- HF-promoted Si–N hydrolysis of the silicon nitride model cluster Si(NHSiH$_{3}$)$_{2}$(OH)-NHSiH$_{3}$ in water, associative pathway, 3 additional explicit waters, etchant concentration 1 mol/L: ωB97M-V/C-PCM//B3LYP-D4 (remark: this method missed its lab check; ωB97M-V's Si-N barriers are far below those from measured etch rates) activation free energy at 25 °C (largest rise from the reactants or any earlier minimum) 66.3 kJ/mol, common logarithm of the transition-state theory (TST) rate per bond per second in 1 molar etchant at 25 °C 1.2
- aqueous-phase hydrolysis of the Si-O linkage by H$_{3}$O⁺ in the Si(OSiH$_{3}$)$_{2}$(OCH$_{3}$)-OSiH$_{3}$ cluster representing SiO$_{2}$, associative pathway, 3 additional explicit waters, etchant concentration 1 mol/L: PBE0-D3(BJ)/SMD//B3LYP-D4 (remark: this method missed its lab check; probably too high, as the hydronium must stay beside the bond) activation free energy at 25 °C (largest rise from the reactants or any earlier minimum) 89.2 kJ/mol, common logarithm of the transition-state theory (TST) rate per bond per second in 1 molar etchant at 25 °C -2.8
- aqueous reaction of water with the SiGe model cluster Ge(OH)$_{2}$F-SiH$_{3}$ that breaks the Ge–Si bond, +3 explicit H2O, pure H2O, associative, not the lowest path found: LC-ωPBE-D3(BJ)/SMD//B3LYP-D4 (remark: this method missed its lab check; the vibrations don't confirm a saddle; ωB97M-V's barriers for Ge and SiGe are far above those from measured etch rates) activation free energy at 25 °C (largest rise from the reactants or any earlier minimum) 197.4 kJ/mol
- the aqueous cleavage of the In-N bond of [In(OH)3-NH2]⁻ (a cluster model of InN in an alkali) by F⁻, 3 further explicit waters, etchant at 1 mol/L, a path on which the metal first binds the new group: LC-ωPBE-D3(BJ)/SMD//B3LYP-D4 (remark: this method missed its lab check; continuum solvation is poor at so high a charge; the metal has fewer neighbors than in many solids, so may react far more easily than its film; the metal may hold too few waters; ωB97M-V's barriers on metals are below measured ones) activation free energy at 25 °C (largest rise from the reactants or any earlier minimum) 28.4 kJ/mol, common logarithm of the transition-state theory (TST) rate per bond per second in 1 molar etchant at 25 °C 7.8
- aqueous cleavage of the Si-O bond of Si(OH)2-O in the ring Si(OH)2O(SiH2O) (a cluster model of strained SiO2) by acid hydrolysis with H3O⁺, 3 additional explicit waters, etchant concentration 1 mol/L, associative mechanism, alternative to the lowest-energy path located: r2SCAN-D4/SMD//B3LYP-D4 (remark: this method missed its lab check; probably too high, as the hydronium must stay beside the bond) activation free energy at 25 °C (largest rise from the reactants or any earlier minimum) 45.9 kJ/mol
- the aqueous cleavage of the Si-H bond of Si(OH)3-H by water, 3 further explicit waters, in pure water, an alternative to the lowest path found, associative path: DLPNO-CCSD(T)/CBS//B3LYP-D4 plus ωB97M-V/SMD solvation (remark: this method missed its lab check) activation free energy at 25 °C (largest rise from the reactants or any earlier minimum) 119.8 kJ/mol
- reaction of aqueous HF plus H$_{3}$O⁺ that breaks the Zr–N bond in a ZrF$_{3}$-NHZr(OH)$_{3}$ cluster representing the oxidized surface of zirconium nitride, with 3 extra waters treated explicitly, 1 mol L⁻¹ preassembled etchant, metal first coordinates the incoming group: r2SCAN-D4/SMD//B3LYP-D4 (remark: this method missed its lab check; the metal has fewer neighbors than in many solids, so may react far more easily than its film; the metal may hold too few waters; ωB97M-V's barriers on metals are below measured ones; forms with a further bridge, which can be much lower, were left out) activation free energy at 25 °C (largest rise from the reactants or any earlier minimum) 60.8 kJ/mol, base-10 logarithm of the per-bond Eyring rate in s⁻¹ at 25 °C and a pre-associated etchant concentration of 1 mol L⁻¹ 2.1
- the aqueous cleavage of the Ge-O bond of Ge(OH)F2-OGe(OH)3 (a cluster model of GeO2) by OH⁻, 3 further explicit waters, etchant at 1 mol/L, an alternative to the lowest path found, associative path: PBE0-D3(BJ)/SMD//B3LYP-D4 (remark: this method missed its lab check) activation free energy at 25 °C (largest rise from the reactants or any earlier minimum) 57.9 kJ/mol
- reaction of the SiO$_{2}$ model cluster Si(OH)$_{3}$-OSi(OH)$_{3}$ with two molecules of HF in water that breaks the Si–O bond, reactants plus 3 explicit H2O, preformed etchant complex conc. 1 M, associative mechanism, alt. to lowest path found: ωB97M-V/SMD//B3LYP-D4 (remark: this method missed its lab check) activation free energy at 25 °C (largest rise from the reactants or any earlier minimum) 53.3 kJ/mol
- the aqueous cleavage of the Si-O bond of Si(OSiH3)2(OH)-OSiH3 (a cluster model of SiO2) by OH⁻, 3 further explicit waters, etchant at 1 mol/L, associative path: ωB97M-V/SMD//B3LYP-D4 (remark: this method missed its lab check) activation free energy at 25 °C (largest rise from the reactants or any earlier minimum) 71.8 kJ/mol, common logarithm of the transition-state theory (TST) rate per bond per second in 1 molar etchant at 25 °C 0.2, log k$_{2}$ (Eyring, per bond, k$_{2}$ in M⁻¹ s⁻¹, 25 °C, infinite dilution) 4.4
- the aqueous cleavage of the Si-Si bond of Si(SiH3)2(OH)-SiH3 (a cluster model of silicon) by F⁻, 3 further explicit waters, etchant at 1 mol/L, an alternative to the lowest path found, associative path: LC-ωPBE-D3(BJ)/SMD//B3LYP-D4 (remark: this method missed its lab check; rough, as a constrained structure stands in for a saddle) activation free energy at 25 °C (largest rise from the reactants or any earlier minimum) 94.2 kJ/mol
- aqueous oxidation of the Ge-Ge bond of GeH2(GeH3)-GeH3 (a cluster model of germanium) by H2O2 with H3O⁺, concerted oxidation pathway, 3 extra explicit waters, 1 mol L⁻¹ pre-associated etchant: LC-ωPBE-D3(BJ)/SMD//B3LYP-D4 (remark: this method missed its lab check; ωB97M-V's barriers for Ge and SiGe are far above those from measured etch rates) activation free energy at 25 °C (largest rise from the reactants or any earlier minimum) 173.7 kJ/mol, base-10 logarithm of the per-bond Eyring rate in s⁻¹ at 25 °C and a pre-associated etchant concentration of 1 mol L⁻¹ -17.6
- the aqueous oxidation of the Si-H bond of Si(OSiH3)3-H (a cluster model of silicon's native oxide) by HO2⁻, 3 further explicit waters, etchant at 1 mol/L, multistep oxidation: r2SCAN-D4/SMD//B3LYP-D4 (remark: this method missed its lab check) activation free energy at 25 °C (largest rise from the reactants or any earlier minimum) 30.2 kJ/mol, common logarithm of the transition-state theory (TST) rate per bond per second in 1 molar etchant at 25 °C 7.5
- aqueous-phase peroxyacetic acid oxidation of the Ge-H bond in a Ge(GeH$_{3}$)$_{2}$(SiH$_{3}$)-H cluster representing SiGe, microsolvated by 3 additional waters, 1 mol/L etchant, concerted oxidation: PBE0-D3(BJ)/SMD//B3LYP-D4 (remark: this method missed its lab check; B3LYP-D4 and ωB97M-V disagree, so the saddle may be misplaced; ωB97M-V's barriers for Ge and SiGe are far above those from measured etch rates) activation free energy at 25 °C (largest rise from the reactants or any earlier minimum) 92.2 kJ/mol, common logarithm of the transition-state theory (TST) rate per bond per second in 1 molar etchant at 25 °C -3.4
- the aqueous cleavage of the Si-C bond of Si(OH)2F-CH3 (a cluster model of a low-k organosilicate) by water, 3 further explicit waters, in pure water, direct path with no adduct: r2SCAN-D4/SMD//B3LYP-D4 (remark: this method missed its lab check) activation free energy at 25 °C (largest rise from the reactants or any earlier minimum) 163.1 kJ/mol, log10 k (Eyring, per bond, k in s⁻¹, 25 °C, pure water) -15.8
- the aqueous cleavage of the Si-O bond of Si(OH)2F-OSi(OH)3 (a cluster model of SiO2) by water (helped by F⁻), 3 further explicit waters, etchant at 1 mol/L, associative path: PBE0-D3(BJ)/SMD//B3LYP-D4 (remark: this method missed its lab check) activation free energy at 25 °C (largest rise from the reactants or any earlier minimum) 66.4 kJ/mol, common logarithm of the transition-state theory (TST) rate per bond per second in 1 molar etchant at 25 °C 1.2